Simulation summary

According to HSE06, rhombohedral Ba$_3$Ga$_4$O$_9$ (space group R$\bar{3}$m) has a calculated minimum direct band gap of 3.852 eV.